DFT results

low-density amorphous InGaZnO4 (5.53 g/cm³), O atom (bonded to 2 In and 2 Zn; 3.23 Å from the defect) at an O vacancy (charge 0; the missing O was bonded to 1 In and 2 Ga; nearest metals Ga at 1.6 Å, In at 1.7 Å, Ga at 2.5 Å, Zn at 3.0 Å and Ga at 3.5 Å); r²SCAN (remark: not checked against measurements; a learned potential made the glass; with the core hole its sign may differ); initial-state contribution to the O 1s binding energy shift from the average over O atoms in the defect-free film: -0.29 eV; initial-state chemical shift of the O 1s XPS binding energy from the same atom's defect-free value: 0.17 eV
amorphous In-Ga-Zn oxide (In:Ga:Zn = 4:2:3), O atom (bonded to 4 In; 3.91 Å from the defect) at interstitial H (charge +1; as a hydroxyl; nearest metals Zn at 2.5 Å, Zn at 2.7 Å, Zn at 2.8 Å, In at 2.9 Å and Ga at 3.6 Å); r²SCAN (remark: not checked against measurements; a learned potential made the glass; without the cell's charged background, about 0.2 eV higher per unit of positive charge; with the core hole its sign may differ); initial-state contribution to the O 1s binding energy shift from the average over O atoms in the defect-free film: 0.41 eV; initial-state chemical shift of the O 1s XPS binding energy from the same atom's defect-free value: 0.06 eV
amorphous indium gallium zinc oxide with an atomic ratio of In:Ga:Zn = 1:1:2, O atom (bonded to 3 In and 1 Zn; 2.73 Å from the defect) at interstitial H (charge -1; as H on metal; nearest metals Zn at 1.7 Å, In at 1.9 Å, Zn at 2.7 Å, Ga at 2.9 Å and Zn at 3.4 Å); r²SCAN (remark: not checked against measurements; a learned potential made the glass; usually not the lowest form at this charge; includes a lasting rearrangement of the glass; without the cell's charged background, about 0.2 eV higher per unit of positive charge; with the core hole its sign may differ); initial-state contribution to the O 1s binding energy shift from the average over O atoms in the defect-free film: -0.49 eV; initial-state chemical shift of the O 1s XPS binding energy from the same atom's defect-free value: -0.28 eV
amorphous In-Ga-Zn oxide (In:Ga:Zn = 3:1:2), O atom (bonded to 2 In and 1 Ga; 2.91 Å from the defect) at an O vacancy holding one H (charge -1; as H on metal; the missing O was bonded to 4 In; nearest metals In at 1.9 Å, In at 2.0 Å, In at 2.3 Å, In at 2.3 Å and Ga at 3.5 Å); r²SCAN (remark: not checked against measurements; a learned potential made the glass; metals trap two of the electrons, and in HSE06 such forms are almost never as stable as charge +1; without the cell's charged background, about 0.2 eV higher per unit of positive charge; with the core hole its sign may differ); initial-state contribution to the O 1s binding energy shift from the average over O atoms in the defect-free film: -0.41 eV; initial-state chemical shift of the O 1s XPS binding energy from the same atom's defect-free value: -0.06 eV
a-InGaO (In:Ga = 1:1), O atom (bonded to 2 In and 1 Ga; 2.78 Å from the defect) at an O vacancy holding one H (charge -1; as H on metal; the missing O was bonded to 2 In and 1 Ga; nearest metals Ga at 1.7 Å, In at 2.3 Å, In at 2.4 Å, Ga at 3.1 Å and In at 3.2 Å); r²SCAN (remark: not checked against measurements; a learned potential made the glass; metals trap two of the electrons, and in HSE06 such forms are almost never as stable as charge +1; without the cell's charged background, about 0.2 eV higher per unit of positive charge; with the core hole its sign may differ); initial-state contribution to the O 1s binding energy shift from the average over O atoms in the defect-free film: -0.13 eV; initial-state chemical shift of the O 1s XPS binding energy from the same atom's defect-free value: 0.16 eV
amorphous indium gallium zinc oxide with an atomic ratio of In:Ga:Zn = 1:2:1, O atom (bonded to 1 In, 1 Ga and 2 Zn; 3.42 Å from the defect) at an O vacancy holding one H (charge -1; as H on metal; the missing O was bonded to 1 In, 2 Ga and 1 Zn; nearest metals Ga at 1.8 Å, In at 2.0 Å, In at 2.2 Å, Zn at 2.5 Å and In at 3.2 Å); r²SCAN (remark: not checked against measurements; a learned potential made the glass; the structure isn't a minimum in HSE06; metals trap two of the electrons, and in HSE06 such forms are almost never as stable as charge +1; without the cell's charged background, about 0.2 eV higher per unit of positive charge; with the core hole its sign may differ); initial-state contribution to the O 1s binding energy shift from the average over O atoms in the defect-free film: 0.59 eV; initial-state chemical shift of the O 1s XPS binding energy from the same atom's defect-free value: 0.38 eV
amorphous indium gallium zinc oxide with an atomic ratio of In:Ga:Zn = 2:1:2, O atom (bonded to 2 In, 1 Ga and 1 Zn; 3.32 Å from the defect) at an O vacancy (charge +2; the missing O was bonded to 1 In and 2 Ga; nearest metals Ga at 2.6 Å, In at 2.7 Å, Ga at 2.8 Å, Zn at 3.3 Å and Ga at 3.3 Å); r²SCAN (remark: not checked against measurements; a learned potential made the glass; without the cell's charged background, about 0.2 eV higher per unit of positive charge; with the core hole its sign may differ); initial-state contribution to the O 1s binding energy shift from the average over O atoms in the defect-free film: 0.37 eV; initial-state chemical shift of the O 1s XPS binding energy from the same atom's defect-free value: -0.03 eV
amorphous In-Ga-Zn oxide (In:Ga:Zn = 5:1:3), O atom (bonded to 1 In and 2 Ga; 3.64 Å from the defect) at an O vacancy holding one H (charge -1; as H on metal; the missing O was bonded to 2 In, 1 Ga and 1 Zn; nearest metals In at 1.8 Å, In at 1.9 Å, In at 2.7 Å, In at 3.3 Å and Ga at 3.6 Å); r²SCAN (remark: not checked against measurements; a learned potential made the glass; it may ionize in a larger cell; metals trap two of the electrons, and in HSE06 such forms are almost never as stable as charge +1; without the cell's charged background, about 0.2 eV higher per unit of positive charge; with the core hole its sign may differ); initial-state contribution to the O 1s binding energy shift from the average over O atoms in the defect-free film: -0.01 eV; initial-state chemical shift of the O 1s XPS binding energy from the same atom's defect-free value: -0.59 eV
amorphous In-Ga oxide (In:Ga = 3:1), O atom (bonded to 4 In; 3.09 Å from the defect) at an O vacancy holding two H (charge 0; as two H on metals; the missing O was bonded to 3 In; nearest metals In at 1.9 Å, In at 2.1 Å, In at 2.1 Å, In at 3.7 Å and In at 3.7 Å); r²SCAN (remark: not checked against measurements; a learned potential made the glass; with the core hole its sign may differ); initial-state contribution to the O 1s binding energy shift from the average over O atoms in the defect-free film: 0.03 eV; initial-state chemical shift of the O 1s XPS binding energy from the same atom's defect-free value: 0.24 eV
amorphous In-Ga-Zn oxide (In:Ga:Zn = 1:3:2), O atom (bonded to 1 In, 2 Ga and 1 Zn; 2.83 Å from the defect) at an O vacancy holding one H (charge -1; as H on metal; the missing O was bonded to 3 Ga and 1 Zn; nearest metals Ga at 2.0 Å, Ga at 2.2 Å, Ga at 2.4 Å, Zn at 2.4 Å and Ga at 3.0 Å); r²SCAN (remark: not checked against measurements; a learned potential made the glass; it may ionize in a larger cell; metals trap two of the electrons, and in HSE06 such forms are almost never as stable as charge +1; includes a lasting rearrangement of the glass; without the cell's charged background, about 0.2 eV higher per unit of positive charge; with the core hole its sign may differ); initial-state contribution to the O 1s binding energy shift from the average over O atoms in the defect-free film: 0.10 eV; initial-state chemical shift of the O 1s XPS binding energy from the same atom's defect-free value: -0.19 eV
amorphous indium gallium zinc oxide with an atomic ratio of In:Ga:Zn = 1:3:6, O atom (bonded to 1 Ga and 2 Zn; 2.67 Å from the defect) at interstitial H (charge -1; as H on metal; nearest metals Zn at 1.6 Å, Ga at 2.4 Å, Zn at 2.8 Å, Zn at 2.9 Å and Zn at 3.0 Å); r²SCAN (remark: not checked against measurements; a learned potential made the glass; usually not the lowest form at this charge; without the cell's charged background, about 0.2 eV higher per unit of positive charge; with the core hole its sign may differ); initial-state contribution to the O 1s binding energy shift from the average over O atoms in the defect-free film: 0.01 eV; initial-state chemical shift of the O 1s XPS binding energy from the same atom's defect-free value: -0.05 eV
amorphous indium gallium zinc oxide with an atomic ratio of In:Ga:Zn = 2:1:1, O atom (bonded to 2 Ga and 1 Zn; 2.72 Å from the defect) at an O vacancy holding one H (charge +1; as H on metal; the missing O was bonded to 2 In and 2 Zn; nearest metals Zn at 1.8 Å, Zn at 2.0 Å, In at 2.3 Å, In at 2.6 Å and Ga at 3.4 Å); r²SCAN (remark: not checked against measurements; a learned potential made the glass; without the cell's charged background, about 0.2 eV higher per unit of positive charge; with the core hole its sign may differ); initial-state contribution to the O 1s binding energy shift from the average over O atoms in the defect-free film: 0.13 eV; initial-state chemical shift of the O 1s XPS binding energy from the same atom's defect-free value: 0.06 eV
amorphous indium gallium zinc oxide with an atomic ratio of In:Ga:Zn = 5:1:6, O atom (bonded to 1 In and 2 Zn; 3.56 Å from the defect) at an O vacancy (charge 0; the missing O was bonded to 2 In and 1 Ga; nearest metals Ga at 1.5 Å, In at 1.8 Å, Zn at 3.2 Å, In at 3.3 Å and Zn at 3.4 Å); r²SCAN (remark: not checked against measurements; a learned potential made the glass; includes a lasting rearrangement of the glass; with the core hole its sign may differ); initial-state contribution to the O 1s binding energy shift from the average over O atoms in the defect-free film: -0.61 eV; initial-state chemical shift of the O 1s XPS binding energy from the same atom's defect-free value: -0.48 eV
a-InZnO (In:Zn = 1:1), O atom (bonded to 3 In and 1 Zn; 3.83 Å from the defect) (the lower in shift of 2 such) at an O vacancy (charge +2; the missing O was bonded to 4 In; nearest metals In at 1.8 Å, In at 2.3 Å, In at 2.7 Å, In at 2.7 Å and In at 3.4 Å); r²SCAN (remark: not checked against measurements; a learned potential made the glass; the structure isn't a minimum in HSE06; includes a lasting rearrangement of the glass; without the cell's charged background, about 0.2 eV higher per unit of positive charge; with the core hole its sign may differ); initial-state contribution to the O 1s binding energy shift from the average over O atoms in the defect-free film: -0.19 eV; initial-state chemical shift of the O 1s XPS binding energy from the same atom's defect-free value: -0.17 eV
In2O3 (amorphous), O atom (bonded to 4 In; 3.96 Å from the defect) at an O vacancy (charge +2; the missing O was bonded to 4 In; nearest metals In at 1.9 Å, In at 2.3 Å, In at 2.6 Å, In at 2.8 Å and In at 3.0 Å); r²SCAN (remark: not checked against measurements; a learned potential made the glass; without the cell's charged background, about 0.2 eV higher per unit of positive charge; with the core hole its sign may differ); initial-state contribution to the O 1s binding energy shift from the average over O atoms in the defect-free film: 0.66 eV; initial-state chemical shift of the O 1s XPS binding energy from the same atom's defect-free value: 0.15 eV
amorphous indium gallium zinc oxide with an atomic ratio of In:Ga:Zn = 1:4:1, O atom (bonded to 3 Ga; to 3 Ga and 1 Zn without the defect; 2.95 Å from the defect) at an O vacancy holding two H (charge 0; as two H on metals; the missing O was bonded to 1 In and 2 Ga; nearest metals Ga at 2.1 Å, Ga at 2.4 Å, In at 2.5 Å, Ga at 2.9 Å and Ga at 3.3 Å); r²SCAN (remark: not checked against measurements; a learned potential made the glass; with the core hole its sign may differ); initial-state contribution to the O 1s binding energy shift from the average over O atoms in the defect-free film: 0.24 eV; initial-state chemical shift of the O 1s XPS binding energy from the same atom's defect-free value: -0.16 eV